Calculated properties

DFT-LDA predicts that AlInGa6As8 (I-42m) has an enthalpy of formation of -0.32 eV per atom.